First-principles data

According to PET-OMat-S (machine-learned potential), the (010) surface of LaCrSe3 (space group Pnma) (7.9 Å film) has a specific surface energy of 0.6 J/m2.